At the r2SCAN0 level, santarosaite (CuB₂O₄) shows a formation energy per atom of -2.23 eV/atom.
At the rev-vdW-DF2 level, NaVSi₂O₆ pyroxene shows a formation energy per atom of -2.65 eV/atom.
At the DFT (r2SCAN) level, LuCd₄O(BO₃)₃ (Cm, no. 8) shows a formation energy per atom of -2.24 eV/atom.
At the BLYP level, LiEuPSe₄ (Ama2, no. 40) (remark: it relaxed far from the starting structure) shows a formation energy per atom of -0.93 eV/atom.
At the DFT (LDA) level, CuV2S4 (Fd-3m) shows a formation energy per atom of -0.87 eV/atom.
At the HSE06+D3 level, Re₂C (P6₃/mmc, no. 194) shows a formation energy per atom of -0.15 eV/atom.
According to r2SCAN+D4, Pb₂V₂O₅(SeO₃)₂ (P1̄, no. 2) has a formation energy per atom of -1.74 eV/atom.
At the revTPSS level, iridarsenite (IrAs₂) shows a formation energy per atom of -0.44 eV/atom.